At the r2SCAN+rVV10 level, Au1 La1 S1 Se2 Sr1 (space group Cmcm, no. 63) shows a VB1–VB2 splitting of 0.00 eV.
According to r2SCAN+rVV10, KAgS2 (space group C2/c) has a VB1–VB2 splitting of 0.86 eV.
At the r2SCAN+rVV10 level, Ca1 Cl3 H1 (space group P21/c, no. 14) shows a VB1–VB2 splitting of 0.03 eV.
At the r2SCAN+rVV10 level, La1 Pm2 Rb3 S6 (space group C2/m, no. 12) shows a VB1–VB2 splitting of 0.00 eV.
At the r2SCAN meta-GGA level, BaSrZnF6 (space group P-31c) shows a VB1–VB2 splitting of 0.00 eV.
According to r2SCAN meta-GGA, Ba1 Ge3 O9 Zr1 (space group P-6c2, no. 188) has a VB1–VB2 splitting of 0.02 eV.
At the r2SCAN+rVV10 level, Br4 Cl2 Cs2 Th1 (space group C2/m, no. 12) shows a VB1–VB2 splitting of 0.20 eV.
According to r2SCAN+rVV10, Ba1 Br6 Li1 Y1 (space group P-31c, no. 163) has a VB1–VB2 splitting of 0.00 eV.
At the r2SCAN+rVV10 level, Bi1 S2 Sc1 (space group P1, no. 1) shows a VB1–VB2 splitting of 0.92 eV.
At the r2SCAN+rVV10 level, CsGeI2Br (space group Cm) shows a VB1–VB2 splitting of 1.33 eV.
According to r2SCAN meta-GGA, Er1 Li1 O2 (space group P21/c, no. 14) has a VB1–VB2 splitting of 0.00 eV.
According to r2SCAN+rVV10, C10H9O3N2Cl·H2O (space group P1) has a VB1–VB2 splitting of 0.21 eV.
According to r2SCAN meta-GGA, O5 Pb1 Rb1 V1 (space group C2/c, no. 15) has a VB1–VB2 splitting of 0.00 eV.
At the r2SCAN+rVV10 level, Ba2YTaS6 (space group Fm-3m) shows a VB1–VB2 splitting of 0.00 eV.
At the r2SCAN+rVV10 level, Br6 Ca1 Tl1 Tm1 (space group P-31c, no. 163) shows a VB1–VB2 splitting of 0.40 eV.
According to r2SCAN meta-GGA, O6 Sb2 W1 (space group P-1, no. 2) has a VB1–VB2 splitting of 0.05 eV.